Computed values

Formula	System	Functional	Remark	Result
amorphous InGaZnO$_{4}$ with a low mass density of 5.53 g cm⁻³	In atom (bonded to 5 O at 2.06 to 2.23 Å), quenched structure 2, no defects	HSE06 on r2SCAN geometries	such values missed their lab check, which had only other elements; a learned potential made the glass	quadrupole coupling C_Q of ¹¹⁵In 314 MHz
In-Ga-Zn oxide (amorphous, 4:1:1 metal atomic ratio)	In atom (bonded to 5 O; to 6 O without the defect; 2.60 Å from the defect) at an O vacancy (charge +2; the missing O was bonded to 3 In and 1 Ga; nearest metals Ga at 2.1 Å, In at 2.5 Å, In at 2.5 Å, In at 2.6 Å and Zn at 2.8 Å)	LAK on r2SCAN geometries	such values missed their lab check, which had only other elements; a learned potential made the glass	quadrupole coupling C_Q of ¹¹⁵In -245 MHz
non-crystalline In-Ga oxide of metal composition In:Ga = 1:1	In atom (bonded to 5 O and 1 H; to 5 O without the defect; 1.92 Å from the defect) at interstitial H (charge -1; as H on metal; nearest metals Ga at 1.6 Å, In at 1.9 Å, Ga at 2.7 Å, In at 2.9 Å and Ga at 3.0 Å)	LAK on r2SCAN geometries	such values missed their lab check, which had only other elements; a learned potential made the glass; usually not the lowest form at this charge	quadrupole coupling C_Q of ¹¹⁵In -269 MHz
amorphous In-Ga-Zn oxide (In:Ga:Zn = 1:2:1)	In atom (bonded to 5 O at 2.06 to 2.44 Å), defect-free, quenched sample 1	HSE06 on r2SCAN geometries	such values missed their lab check, which had only other elements; a learned potential made the glass	quadrupole coupling C_Q of ¹¹⁵In -319 MHz
non-crystalline In-Ga oxide of metal composition In:Ga = 1:5	In atom (bonded to 5 O; 3.57 Å from the defect) at an O vacancy holding one H (charge +1; as H on metal; the missing O was bonded to 1 In and 3 Ga; nearest metals Ga at 2.0 Å, In at 2.3 Å, Ga at 2.4 Å, Ga at 2.9 Å and In at 3.6 Å)	LAK on r2SCAN geometries	such values missed their lab check, which had only other elements; a learned potential made the glass	quadrupole coupling C_Q of ¹¹⁵In -147 MHz
In-Ga-Zn oxide (amorphous, 2:1:1 metal atomic ratio)	In atom (bonded to 5 O at 2.07 to 2.21 Å), quenched structure 2, no defects	LAK on r2SCAN geometries	such values missed their lab check, which had only other elements; a learned potential made the glass	quadrupole coupling C_Q of ¹¹⁵In -202 MHz
In$_{2}$O$_{3}$ in the amorphous phase	In atom (bonded to 5 O and 1 H; to 5 O without the defect; 2.02 Å from the defect) at interstitial H (charge -1; as H on metal; nearest metals In at 1.9 Å, In at 2.0 Å, In at 2.8 Å, In at 2.8 Å and In at 3.1 Å)	HSE06 on r2SCAN geometries	such values missed their lab check, which had only other elements; a learned potential made the glass; usually not the lowest form at this charge; includes a lasting rearrangement of the glass	quadrupole coupling C_Q of ¹¹⁵In -117 MHz
In-Ga-Zn oxide (amorphous, 3:2:1 metal atomic ratio)	In atom (bonded to 6 O; to 5 O without the defect; 3.11 Å from the defect) at interstitial H (charge -1; as a hydroxyl; nearest metals Zn at 2.5 Å, Ga at 2.5 Å, In at 2.7 Å, In at 2.8 Å and Ga at 3.0 Å)	HSE06 on r2SCAN geometries	such values missed their lab check, which had only other elements; a learned potential made the glass; metals trap two of the electrons, and in HSE06 such forms are almost never as stable as charge +1	quadrupole coupling C_Q of ¹¹⁵In -277 MHz
amorphous In-Ga-Zn oxide (In:Ga:Zn = 5:1:3)	In atom (bonded to 6 O at 2.12 to 2.35 Å), defect-free, quenched sample 1	HSE06 on r2SCAN geometries	such values missed their lab check, which had only other elements; a learned potential made the glass	quadrupole coupling C_Q of ¹¹⁵In -159 MHz
In-Ga-Zn oxide (amorphous, 2:1:2 metal atomic ratio)	In atom (bonded to 6 O at 2.10 to 2.35 Å), quenched structure 4, no defects	r2SCAN with semicore states	such values missed their lab check, which had only other elements; a learned potential made the glass	quadrupole coupling C_Q of ¹¹⁵In 182 MHz
amorphous In-Ga oxide (In:Ga = 2:1)	In atom (bonded to 5 O; to 6 O without the defect; 2.45 Å from the defect) at an O vacancy (charge 0; the missing O was bonded to 1 In and 2 Ga; nearest metals Ga at 2.0 Å, In at 2.1 Å, Ga at 2.3 Å, In at 2.4 Å and In at 3.2 Å)	LAK on r2SCAN geometries	such values missed their lab check, which had only other elements; a learned potential made the glass	quadrupole coupling C_Q of ¹¹⁵In -216 MHz
In-Ga-Zn oxide (amorphous, 10:1:1 metal atomic ratio)	In atom (bonded to 5 O; 3.29 Å from the defect) at an O vacancy holding two H (charge +2; as one H on metal and a hydroxyl; the missing O was bonded to 3 In and 1 Zn; nearest metals In at 1.9 Å, In at 2.3 Å, Zn at 2.6 Å, In at 2.8 Å and In at 3.4 Å)	LAK on r2SCAN geometries	such values missed their lab check, which had only other elements; a learned potential made the glass	quadrupole coupling C_Q of ¹¹⁵In 334 MHz
amorphous In-Zn oxide (In:Zn = 1:3)	In atom (with a share of the trapped electrons; neighbours O at 2.12, 2.14, 2.27 and 2.38 Å; nearest metal Zn at 2.61 Å; 5.52 Å from the defect) at interstitial H (charge -1; as a hydroxyl; nearest metals In at 2.3 Å, Zn at 2.4 Å, Zn at 2.6 Å, In at 2.7 Å and Zn at 2.7 Å)	r2SCAN	such values missed their lab check, which had only other elements; a learned potential made the glass; it may ionize in a larger cell; metals trap two of the electrons, and in HSE06 such forms are almost never as stable as charge +1	quadrupole coupling C_Q of ¹¹⁵In -216 MHz; field-gradient asymmetry η 0.72
non-crystalline In-Zn oxide of metal composition In:Zn = 1:1	In atom (bonded to 6 O; 3.96 Å from the defect) at an O vacancy holding one H (charge +1; as H on metal; the missing O was bonded to 1 In and 3 Zn; nearest metals Zn at 1.9 Å, In at 1.9 Å, Zn at 2.1 Å, Zn at 2.6 Å and Zn at 3.3 Å)	HSE06 on r2SCAN geometries	such values missed their lab check, which had only other elements; a learned potential made the glass	quadrupole coupling C_Q of ¹¹⁵In -174 MHz
non-crystalline In-Zn oxide of metal composition In:Zn = 1:2	In atom (bonded to 5 O; 3.83 Å from the defect) at an O vacancy holding one H (charge -1; as H on metal; the missing O was bonded to 1 In and 2 Zn; nearest metals Zn at 1.8 Å, Zn at 2.0 Å, In at 2.2 Å, In at 3.2 Å and Zn at 3.3 Å)	LAK on r2SCAN geometries	such values missed their lab check, which had only other elements; a learned potential made the glass; it may ionize in a larger cell; metals trap two of the electrons, and in HSE06 such forms are almost never as stable as charge +1	quadrupole coupling C_Q of ¹¹⁵In 180 MHz
non-crystalline In-Zn oxide of metal composition In:Zn = 2:1	In atom (bonded to 5 O; 3.56 Å from the defect) at an O vacancy holding one H (charge +1; as H on metal; the missing O was bonded to 4 In; nearest metals In at 2.1 Å, In at 2.2 Å, In at 2.6 Å, In at 3.0 Å and In at 3.5 Å)	LAK on r2SCAN geometries	such values missed their lab check, which had only other elements; a learned potential made the glass	quadrupole coupling C_Q of ¹¹⁵In 329 MHz